HSE predicts that Y on Hf's site next to interstitial H in HfZrO4 (Pc) (polar orthorhombic phase, Hf and Zr in alternate (001) planes, charge -1, spin 1/2, about C1 symmetry, nucleus: Zr with 7 O at 2.03 to 2.30 Å, 3.55 Å from the atom with the most spin) (remark: not checked against measurements; this charge is never the stable one; the sign means little, as η is near 1) has a quadrupole interaction constant eQV_zz/h for zirconium-91 of 21.2 MHz and a η_Q of 0.90.
HSE predicts that Rh on Zr's site in monoclinic ZrO2 (P21/c) (charge +1, spin 1, about C1 symmetry, nucleus: Zr with 7 O at 2.03 to 2.32 Å, 3.45 Å from the atom with the most spin) (remark: not checked against measurements) has a quadrupole interaction constant eQV_zz/h for zirconium-91 of -20.4 MHz and a η_Q of 0.85.